First-principles data

We ran r²SCAN+rVV10 on RbSb2 in C2/m and found that its ΔE<sub>f</sub> is -0.40 eV atom⁻¹.
When trigonal AgPt<sub>2</sub>Sr<sub>6</sub> in #162 is calculated with r2SCAN, the ΔE<sub>f</sub> is -0.52 eV atom⁻¹.
We ran r2SCAN on Co2ZrIn in Fm-3m and found that its ΔE<sub>f</sub> is -0.30 eV atom⁻¹.
When monoclinic InMnCsBr<sub>4</sub> in #11 is calculated with r²SCAN+U+rVV10, the ΔE<sub>f</sub> is -1.33 eV atom⁻¹.
We ran r2SCAN on trigonal AgAlSe<sub>2</sub>O<sub>8</sub> in #147 and found that its ΔE<sub>f</sub> is -1.15 eV atom⁻¹.
When Na6Nb8O15(PO4)5 in R32 is calculated with r2SCAN, the ΔE<sub>f</sub> is -2.70 eV atom⁻¹.
When monoclinic IrK<sub>2</sub>Rb<sub>3</sub>O<sub>6</sub> in #12 is calculated with r2SCAN, the ΔE<sub>f</sub> is -1.31 eV atom⁻¹.
We ran r²SCAN+rVV10 on orthorhombic TmSCl in #59 and found that its ΔE<sub>f</sub> is -2.55 eV atom⁻¹.
We ran r2SCAN on rhombohedral Al<sub>8</sub>CaBa<sub>3</sub> in #160 and found that its ΔE<sub>f</sub> is -0.24 eV atom⁻¹.
When monoclinic CoRbC<sub>4</sub>O<sub>4</sub> in #15 is calculated with r2SCAN, the ΔE<sub>f</sub> is -0.89 eV atom⁻¹.
When hexagonal MoNa<sub>6</sub>As<sub>4</sub> in #186 is calculated with r²SCAN+rVV10, the ΔE<sub>f</sub> is -0.52 eV atom⁻¹.
When monoclinic NpCdTl<sub>2</sub>Cl<sub>8</sub> in #10 is calculated with r²SCAN+rVV10, the ΔE<sub>f</sub> is -1.64 eV atom⁻¹.
We ran r2SCAN on hexagonal Ga<sub>6</sub>Cu<sub>4</sub>La in #187 and found that its ΔE<sub>f</sub> is -0.29 eV atom⁻¹.
When hexagonal Cu<sub>2</sub>V in #191 is calculated with r2SCAN, the ΔE<sub>f</sub> is 0.05 eV atom⁻¹.
When monoclinic In<sub>3</sub>Hg<sub>4</sub>Li<sub>4</sub> in #10 is calculated with r2SCAN, the ΔE<sub>f</sub> is -0.29 eV atom⁻¹.
When monoclinic Co<sub>2</sub>TaB in #14 is calculated with r2SCAN, the ΔE<sub>f</sub> is -0.43 eV atom⁻¹.
When hexagonal AuUSi in #187 is calculated with r2SCAN, the ΔE<sub>f</sub> is -0.49 eV atom⁻¹.
We ran r2SCAN on monoclinic RhHf<sub>2</sub>Ge<sub>2</sub> in #12 and found that its ΔE<sub>f</sub> is -0.80 eV atom⁻¹.
We ran r2SCAN on tetragonal Ir<sub>12</sub>FeCr<sub>3</sub> in #123 and found that its ΔE<sub>f</sub> is -0.20 eV atom⁻¹.
When rhombohedral Cu<sub>3</sub>Rb<sub>3</sub>P<sub>2</sub> in #166 is calculated with r²SCAN+rVV10, the ΔE<sub>f</sub> is -0.38 eV atom⁻¹.
When BaCaLa2Co in P4/mmm is calculated with r2SCAN, the ΔE<sub>f</sub> is 0.07 eV atom⁻¹.
When triclinic Eu<sub>2</sub>GeO<sub>7</sub>C in #2 is calculated with r2SCAN, the ΔE<sub>f</sub> is -2.43 eV atom⁻¹.
When hexagonal WTaSe<sub>4</sub> in #187 is calculated with r²SCAN+rVV10, the ΔE<sub>f</sub> is -0.76 eV atom⁻¹.
When rhombohedral RhAc<sub>2</sub>K<sub>2</sub>O<sub>7</sub> in #167 is calculated with r2SCAN, the ΔE<sub>f</sub> is -2.24 eV atom⁻¹.
When hexagonal GaZn<sub>5</sub> in #189 is calculated with r2SCAN, the ΔE<sub>f</sub> is 0.05 eV atom⁻¹.
We ran r²SCAN+rVV10 on tetragonal Y<sub>4</sub>SbTe<sub>3</sub> in #139 and found that its ΔE<sub>f</sub> is -1.54 eV atom⁻¹.
We ran r²SCAN+rVV10 on C10H10HgI2N4 in P-1 and found that its ΔE<sub>f</sub> is -0.01 eV atom⁻¹.
When alpha-Mn-type Re<sub>24</sub>Ti<sub>5</sub> is calculated with r2SCAN, the ΔE<sub>f</sub> is -0.26 eV atom⁻¹.
We ran r²SCAN+rVV10 on monoclinic PuAgCs<sub>2</sub>I<sub>6</sub> in #12 and found that its ΔE<sub>f</sub> is -1.38 eV atom⁻¹.
When monoclinic GdSeO<sub>4</sub>Cl in #12 is calculated with r2SCAN, the ΔE<sub>f</sub> is -1.89 eV atom⁻¹.
When tetragonal AuPd<sub>5</sub>Ca<sub>8</sub> in #82 is calculated with r2SCAN, the ΔE<sub>f</sub> is -0.60 eV atom⁻¹.
When tetragonal BiPdMg<sub>2</sub> in #123 is calculated with r2SCAN, the ΔE<sub>f</sub> is -0.39 eV atom⁻¹.